DFT results

- HfTi2O in Cmmm, (100) surface, 9.2 Å film: DFT-PBEsol electronic density of states near the Fermi level (within about 0.2 eV) 0.881 states/eV per atom
- wurtzite zinc(II) sulfide, Na$_{\mathrm{Zn}}$ center, site fraction 1/18: DFT-HSE06 (remark: doubtful) net spin magnetization integrated over the cell 0.250 μ_B, largest atomic spin magnetic moment 0.029 μ_B
- monoclinic K$_2$HSBr in P2$_1$/m, (010) face, slab thickness = 9.6 Å: DFT-HSE06 height difference between the highest and lowest nuclei in the film 8.259 Å, separation of the closest pair of atoms 1.344 Å
- rhombohedral magnesium nickel oxide MgNiO$_3$ in R$\bar{3}$, (0001) face, slab thickness = 9.0 Å: r²SCAN+rVV10 E$_{vac}$ − E$_{CBM}$ 6.3 eV
- tetragonal intermetallic ScHfZn$_2$ in P4/mmm, (110) face, slab thickness = 9.2 Å: DFT-HSE06 electronic density of states near the Fermi level (within about 0.2 eV) 0.546 states/eV per atom
- rhombohedral Ga$_4$AlP$_3$As$_2$ in R3m, Cd$_{\mathrm{Ga}}$ center (site 1 of 4), site fraction 1/16: DFT-PBEsol (remark: doubtful: the moment doesn't fit the electron count, so bands are partly filled on this k-mesh) net spin magnetization integrated over the cell 0.556 μ_B, largest atomic spin magnetic moment 0.084 μ_B
- triclinic intermetallic Sr$_3$PdGa$_3$ in P$\bar{1}$, neutral v$_{\mathrm{Ga}}$ center (next to 2 Ga), supercell size: 28 atoms, reference: pure elements: PET-OMAD-S (machine-learned potential) ΔE$_f$ 1.2 eV
- orthorhombic intermetallic Zr$_2$Co$_2$Al in Immm: PBEsol+DMFT largest screened d-shell local moment in the paramagnetic phase 0.120 μ_B, largest instantaneous d-shell magnetic moment 1.430 μ_B, quasiparticle mass enhancement 1.152
- tetragonal ordered CdS$_{0.2}$Se$_{0.8}$ in I$\bar{4}$m2: HISS calculated E$_g$ 2.0 eV
- rhombohedral iron aluminum germanide Fe$_3$AlGe in R$\bar{3}$m: DFT-PBEsol incompressibility 161 GPa
- Fe3GaSi2 in P6/mmm: DFT-PBEsol E$_{form}$ -0.4 eV atom⁻¹
- Ti2CuAl3 in P63/mmc: DFT-PBEsol E$_{form}$ -0.4 eV atom⁻¹
- PdCu2Si in Fmmm: DFT-PBEsol electronic density of states near the Fermi level (within about 0.4 eV) 0.307 states/eV per atom
- orthorhombic intermetallic V$_3$Pd$_5$ in Cmmm, Nb$_{\mathrm{V}}$ center (next to 8 Pd and 4 V), site fraction 1/12: DFT-HSE06 electronic density of states near the Fermi level (within about 0.4 eV) 0.703 states/eV per atom
- cubic lanthanum copper oxide LaCu$_7$O$_{12}$ in Im$\bar{3}$: DFT-HSE06 electronic density of states near the Fermi level (within about 0.4 eV) 0.245 states/eV per atom
- cubic intermetallic CuSn$_2$ in Fm$\bar{3}$m, (111) face, slab thickness = 18.5 Å: DFT-HSE06 electron work function 4.2 eV
- rhombohedral intermetallic Co$_3$Ni in R$\bar{3}$m, (11$\bar{2}$0) face, slab thickness = 7.3 Å: SevenNet-l3i5 (machine-learned potential) surface energy per unit area 2.6 J/m2
- Zr2Ta2MoC5 in Cm, Sn substituting for Ta (site 1 of 2), 1 in 6: DFT-HSE06 electronic density of states near the Fermi level (within about 0.4 eV) 0.241 states/eV per atom
- tetragonal ordered RuGe$_{0.125}$Si$_{0.875}$ in P4/mmm, neutral v$_{\mathrm{Si}}$ center (site 5 of 5), supercell of 32 atoms: DFT-HSE06 electronic density of states near the Fermi level (within about 0.4 eV) 0.160 states/eV per atom
- hexagonal intermetallic YbCu$_2$ in P6$_3$/mmc, Pd$_{\mathrm{Cu}}$ center (site 1 of 2), site fraction 1/24: DFT (LDA) (remark: doubtful: it includes the strain energy of another functional's geometry) substitutional energy -1.2 eV
- trigonal copper barium tin sulfide in P3$_1$21, Se$_{\mathrm{S}}$ center (site 1 of 2), site fraction 1/12: DFT-PBEsol substitutional energy 0.3 eV
- orthorhombic intermetallic La$_3$Pd in Pnma: DFT-HSE06 calculated E$_g$ 0.0 eV
- tetragonal nickel antimonide Ni$_6$Sb in P4/mmm, Co$_{\mathrm{Ni}}$ center (site 2 of 3), site fraction 1/24: DFT-r2SCAN electronic density of states near the Fermi level (within about 0.4 eV) 0.945 states/eV per atom, spin polarisation of the electronic states near the Fermi level -57.26 %, net spin magnetization integrated over the cell 13.39 μ_B, largest atomic spin magnetic moment 2.124 μ_B
- UFe8Al4 in C2/m, Sn substituting for Al, 1 in 8: DFT-PBEsol (remark: doubtful) lattice parameter a 9.690 Å, unit-cell edge length b 8.434 Å, c-axis lattice parameter 4.756 Å, average nearest-neighbor distance at the 14-coordinate dopant site 2.784 Å, change in average atomic volume 2.808 %